Simulation summary

When Al3GaO6 (P-1, triclinic) is calculated with Boltzmann equation in r2SCAN, the share of the lattice thermal conductivity that is tunnelling between modes at 300 K by the Boltzmann equation in r2SCAN is 2.68 %, the ratio of the best direction's lattice thermal conductivity to the worst's at 300 K by the Boltzmann equation in r2SCAN is 1.34, the lattice thermal conductivity in its worst direction at 300 K by the Boltzmann equation in r2SCAN is 18.83 W/(m K), the mean width of the phonons, as a share of their frequency, at 300 K by the Boltzmann equation in r2SCAN is 0.82 % and the mean lattice thermal conductivity in r2SCAN at 300 K is 22.12 W/(m K).

We ran Boltzmann equation in r2SCAN on GaNOZn (Pmc2_1, orthorhombic) and found that its share of the lattice thermal conductivity that is tunnelling between modes at 300 K by the Boltzmann equation in r2SCAN is 0.34 %, its ratio of the best direction's lattice thermal conductivity to the worst's at 300 K by the Boltzmann equation in r2SCAN is 1.34, its lattice thermal conductivity in its worst direction at 300 K by the Boltzmann equation in r2SCAN is 32.28 W/(m K), its mean width of the phonons, as a share of their frequency, at 300 K by the Boltzmann equation in r2SCAN is 0.95 % and its mean lattice thermal conductivity at 300 K by the Boltzmann equation in r2SCAN is 38.24 W/(m K).

We ran Boltzmann equation in r2SCAN on HfZrO4 (hafnium zirconate) (P2_1/c, monoclinic) and found that its share of the lattice thermal conductivity that is tunnelling between modes at 300 K by the Boltzmann equation in r2SCAN is 2.87 %, its ratio of the best direction's lattice thermal conductivity to the worst's at 300 K by the Boltzmann equation in r2SCAN is 1.33, its lattice thermal conductivity in its worst direction at 300 K by the Boltzmann equation in r2SCAN is 12.85 W/(m K), its mean width of the phonons, as a share of their frequency, in r2SCAN at 300 K is 1.8 % and its mean lattice thermal conductivity in r2SCAN at 300 K is 14.45 W/(m K).

When Ag2AlGaO4 (P-3m1, trigonal) is calculated with Boltzmann equation in r2SCAN, the share of the lattice thermal conductivity that is tunnelling between modes at 300 K by the Boltzmann equation in r2SCAN is 1.00 %, the ratio of the best direction's lattice thermal conductivity to the worst's at 300 K by the Boltzmann equation in r2SCAN is 1.07, the lattice thermal conductivity in its worst direction at 300 K by the Boltzmann equation in r2SCAN is 26.01 W/(m K), the mean width of the phonons, as a share of their frequency, at 300 K by the Boltzmann equation in r2SCAN is 1.10 % and the mean lattice thermal conductivity in r2SCAN at 300 K is 27.3 W/(m K).

We ran Boltzmann equation in r2SCAN+rVV10 on Mg4ZnSe5 (R3m) and found that its share of the lattice thermal conductivity that is tunnelling between modes at 300 K by the Boltzmann equation in r2SCAN is 0.98 %, its ratio of the best direction's lattice thermal conductivity to the worst's at 300 K by the Boltzmann equation in r2SCAN is 1.39, its lattice thermal conductivity in its worst direction at 300 K by the Boltzmann equation in r2SCAN is 10.80 W/(m K), its mean width of the phonons, as a share of their frequency, at 300 K by the Boltzmann equation in r2SCAN is 0.75 % and its mean lattice thermal conductivity in r2SCAN with dispersion forces at 300 K is 13.62 W/(m K).

We ran Boltzmann equation in r2SCAN on orthorhombic zinc silicon nitride (Pna2_1, orthorhombic) and found that its share of the lattice thermal conductivity that is tunnelling between modes at 300 K by the Boltzmann equation in r2SCAN is 0.41 %, its ratio of the lattice thermal conductivity in r2SCAN at 300 K in the best direction to that in the worst is 1.19, its lattice thermal conductivity in r2SCAN at 300 K in the worst direction is 50.73 W/(m K), its mean width of the phonons, as a share of their frequency, in r2SCAN at 300 K is 0.8 % and its mean lattice thermal conductivity at 300 K by the Boltzmann equation in r2SCAN is 54.38 W/(m K).

When CoNbO4 (C2/m) is calculated with Boltzmann equation in r2SCAN, the share of the lattice thermal conductivity that is tunnelling between modes at 300 K by the Boltzmann equation in r2SCAN is 1.02 %, the ratio of the best direction's lattice thermal conductivity to the worst's at 300 K by the Boltzmann equation in r2SCAN is 1.33, the lattice thermal conductivity in r2SCAN at 300 K in the worst direction is 23.5 W/(m K), the mean width of the phonons, as a share of their frequency, at 300 K by the Boltzmann equation in r2SCAN is 0.76 % and the mean lattice thermal conductivity at 300 K by the Boltzmann equation in r2SCAN is 26.24 W/(m K).

When cinnabar-type mercury(II) selenide is calculated with Boltzmann equation in r2SCAN+rVV10, the share of the lattice thermal conductivity that is tunnelling between modes at 300 K by the Boltzmann equation in r2SCAN is 14.41 %, the ratio of the best direction's lattice thermal conductivity to the worst's at 300 K by the Boltzmann equation in r2SCAN is 1.37, the lattice thermal conductivity in its worst direction at 300 K by the Boltzmann equation in r2SCAN is 0.58 W/(m K), the mean width of the phonons, as a share of their frequency, at 300 K by the Boltzmann equation in r2SCAN is 4.05 % and the mean lattice thermal conductivity at 300 K by the Boltzmann equation in r2SCAN is 0.66 W/(m K). In experiments on HgSe (F-43m), the thermal conductivity is 1 W/(m K) (300 K).

When Mg2O5W (Cmcm, orthorhombic) is calculated with Boltzmann equation in r2SCAN, the share of the lattice thermal conductivity that is tunnelling between modes at 300 K by the Boltzmann equation in r2SCAN is 19.35 %, the ratio of the best direction's lattice thermal conductivity to the worst's at 300 K by the Boltzmann equation in r2SCAN is 2.25, the lattice thermal conductivity in r2SCAN at 300 K in the worst direction is 2.31 W/(m K), the mean width of the phonons, as a share of their frequency, at 300 K by the Boltzmann equation in r2SCAN is 4.49 % and the mean lattice thermal conductivity at 300 K by the Boltzmann equation in r2SCAN is 3.39 W/(m K).

We ran Boltzmann equation in r2SCAN on La4Al2O9 (P21/c) and found that its share of the lattice thermal conductivity that is tunnelling between modes at 300 K by the Boltzmann equation in r2SCAN is 26.83 % and its mean width of the phonons, as a share of their frequency, at 300 K by the Boltzmann equation in r2SCAN is 3.18 %.

When Ga4O7Sr (C2/c, monoclinic) is calculated with Boltzmann equation in r2SCAN, the share of the lattice thermal conductivity that is tunnelling between modes at 300 K by the Boltzmann equation in r2SCAN is 8.78 %, the ratio of the best direction's lattice thermal conductivity to the worst's at 300 K by the Boltzmann equation in r2SCAN is 1.66, the lattice thermal conductivity in its worst direction at 300 K by the Boltzmann equation in r2SCAN is 3.85 W/(m K), the mean width of the phonons, as a share of their frequency, at 300 K by the Boltzmann equation in r2SCAN is 1.70 % and the mean lattice thermal conductivity in r2SCAN at 300 K is 4.89 W/(m K).

We ran Boltzmann equation in r2SCAN on cubic dimagnesium germanide and found that its share of the lattice thermal conductivity that is tunnelling between modes at 300 K by the Boltzmann equation in r2SCAN is 2.00 %, its ratio of the best direction's lattice thermal conductivity to the worst's at 300 K by the Boltzmann equation in r2SCAN is 1.00, its lattice thermal conductivity in its worst direction at 300 K by the Boltzmann equation in r2SCAN is 10.14 W/(m K), its mean width of the phonons, as a share of their frequency, at 300 K by the Boltzmann equation in r2SCAN is 1.10 % and its mean lattice thermal conductivity in r2SCAN at 300 K is 10.1 W/(m K). In the lab, it shows a thermal conductivity of 6.6 W/(m K) (antifluorite, lattice part).